With r²SCAN, we obtain for a Cr4Mo3(110) slab in I4/mmm (8.4 Å thick) a DOS within ~0.2 eV of EF of 0.891 states/eV per atom.
Calculations on a neutral Mo vacancy in WMoRu4Ir2 in Amm2 (32-atom cell) with r²SCAN yield a mean radial displacement of the defect's first coordination shell (positive outward) of -0.021 angstrom and a displacement d_max of the most displaced host atom of 0.078 angstrom.
With r2SCAN+D3(BJ), we obtain for a BiSc2Se(10-10) slab in R-3m (4.6 Å thick) (remark: doubtful: it includes the strain energy of another functional's geometry) a surface energy per unit area of 0.9 J m⁻².
Calculations on the point defect Au(Si) in trinickel silicide (Ni3Si) in Pm-3m (25% Au doping) with r²SCAN yield a DOS within ~0.4 eV of EF of 0.780 states/eV per atom, a spin polarisation near the Fermi level of -40.28 %, a total spin moment per cell of 2.836 Bohr magnetons and a maximum spin magnetic moment on a single atom of 0.265 Bohr magnetons.
Calculations on a TeSO4(010) slab in Ima2 (12.3 Å thick) with HSE06 yield a valence band maximum below the vacuum level of 8.0 eV.
Calculations on GaIn2Mg in I-4m2 with r2SCAN+D4 (remark: doubtful: it includes the strain energy of another functional's geometry) yield a formation enthalpy of 0.0 eV atom⁻¹.
With PBEsol, we obtain for an AuRhMg2(110) slab in Fm-3m (4.5 Å thick) a DOS within ~0.2 eV of EF of 0.355 states/eV per atom.
With BLYP, we obtain for the point defect Cd(i)⁰ in Cd4OF6 in P4_2/nmc (44-atom host supercell, chemical potentials taken from the elemental phases) (remark: doubtful: it includes the strain energy of another functional's geometry) an energy of formation of 2.9 eV.
Calculations on a hollandite-type manganese(IV) oxide(110) slab (6.9 Å thick) with HSE06 (remark: not the ground state) yield a CBM depth below vacuum of 6.9 eV. In experiments on MnO2 (β, P42/mnm), the electron affinity is 5.29 eV (pyrolytic, n-type, high vacuum after heat treatment).
With r²SCAN, we obtain for a Hf2Ge(101) slab in I4/mcm (4.1 Å thick) a DOS within ~0.2 eV of EF of 0.946 states/eV per atom.
Calculations on a 2D sheet of SbAsTe3 in Pnma (2 layers thick) with r2SCAN+D3(BJ) yield a CBM depth below vacuum of 4.1 eV.
Calculations on the point defect Mo(Cr) in Ni7Cr in P4/mmm (substitution level 1/4) with r²SCAN yield a DOS within ~0.4 eV of EF of 1.260 states/eV per atom, a spin polarisation near the Fermi level of -25.33 %, a total spin moment per cell of 18.94 Bohr magnetons and a maximum spin magnetic moment on a single atom of 2.456 Bohr magnetons.
With SevenNet-l3i5 (machine-learned potential), we obtain for CuZnGa2In2O8 in Pm a K0 of 145 GPa.
Calculations on a GaInS2(010) slab in C2/c (11.9 Å thick) with WC yield a CBM depth below vacuum of 5.2 eV.
With r²SCAN, we obtain for an Ag2BeI4(101) slab in I-42m (16.7 Å thick) a surface energy per unit area of 0.1 J m⁻².
Calculations on the (11-20) surface of LiDySe2 in R-3m (4.0 Å film) with PBEsol yield a surface energy per unit area of 0.7 J m⁻².